Crystal	Space group	Functional	Energy relative to the P1 structure [meV/atom]
α-cristobalite SiO2	P41212	PBEsol	-35.66